Task: estimate the HSE06//r2SCAN+rVV10 result for the reaction H(surface) + 1/2 F2(g) → F(surface) + 1/2 H2(g) on partially F-substituted Ge(100)-(2×1):H (one H per dimer atom, 1.6 H nm⁻² exchanged for F) (1.28 nm² cell) (remark: r2SCAN+rVV10 missed its lab check on metals).
Answer: average reaction energy from zero to this coverage -3.11 eV